Calculated properties

Task: estimate the r²SCAN result for $\mathrm{Cu_{Pd}}$ in Ca1 Pd4 Sn2 [I4/mcm, no. 140] (site fraction 1/16).
Answer: DOS near E$_F$ (about ±0.4 eV) 0.378 states/eV per atom

Task: estimate the HSE06 result for Co4 Ga3 Zn1(110) [P4/mmm, no. 123] (slab thickness = 8.0 Å).
Answer: DOS near E$_F$ (about ±0.2 eV) 0.218 states/eV per atom, electron spin polarization in an energy window around E$_F$ 10.33 % and maximum site-projected spin moment 1.753 Bohr magnetons

Q: What does r2SCAN+SOC give for B19 WIr(110) [Pmma, no. 51] (slab thickness = 5.9 Å)?
A: The electron work function is 4.69 eV.

Q: What does HSE06 give for $\mathrm{v_{Pd}}^{×}$ in Cl4 Fe1 Pd1 [I$\bar{4}$, no. 82] (24-atom simulation cell)?
A: The total spin magnetic moment of the cell is 18 Bohr magnetons and the maximum site-projected spin moment is 3.939 Bohr magnetons.